Simulation summary

Formula & Method & E$_{c}$ − E$_{F}$ at the interface [eV] \\
\hline
SrO (110) (rock salt structure) with a Cu$_{3}$Au (111) overlayer & r²SCAN+rVV10 with HSE06 band edges & 1.99 \\